Computed values

[r²SCAN] CaSO in Imm2: mean electron effective mass = 0.50 m_e
[MACE-MPA-0 (machine-learned potential)] HfTa₂Mn₃ in I4/mmm, I4/mmm atomic arrangement with 56% mixed pairs: formation energy = -0.27 eV/atom
[GGA-PBEsol] CsKLiSb in P2₁/m, in the CsRbLiSb lattice: computed smallest direct gap = 1.058 eV
[WC] VFeAs2 in Pmc21, spins up-up-down-down: net magnetic moment = 0.00 μB/atom
[TASK] AgTlMnTe₂ in F222: largest spin moment on one atom = 4.471 μB
[HSE] CaIrO3 in P6322: density of states within about 0.2 eV of the Fermi level = 0.382 states/eV per atom
[DD-RSH-CAM] Y₂NiZnO₆ in R3̄, in the Y₂PdZnO₆ lattice: computed band gap = 3.11 eV
[r²SCAN] BaYAlO₄ in Imma, in the BaScAlO₄ lattice: mean electron effective mass = 0.65 m_e
[PET-OMAD-S (machine-learned potential)] hcp cadmium metal, under 4.5 GPa: lowest optical phonon at the zone centre (negative if imaginary) = 43.43 cm⁻¹
[GGA-PBEsol] Hf5Mo4Fe in P4/mmm: density = 12.86 g/cm³, mean distance to the nearest neighbour = 2.805 Å, lattice constant a = 3.236 Å, lattice constant c = 16.43 Å, mean distance from the Hf site to its first shell of neighbours = 2.911 Å
[r²SCAN] SnZn₂SeS₂ in C2/m: mean distance from the Zn site to its first shell of neighbours = 2.494 Å
[r²SCAN] BaAgSeF in P4/nmm: elastic Debye temperature = 231.4 K
[LDA+U] SrBiFeNbO₆ in R3: net magnetic moment = 0.40 μB/atom
[MEAM (force field)] TiNi₅ in Cmmm, (001)-plane biaxial strain: -1.5%: energy relative to the unstrained cell = 4.862 meV/atom, mean in-plane stress, positive in tension = -4.546 GPa
[SevenNet-0 (machine-learned potential)] BaV3O8 in C2/m: bulk modulus = 43 GPa
[PET-OMat-S+D3(BJ) (machine-learned potential)] GeI3 in R-3: volume = 41.8 Å³/atom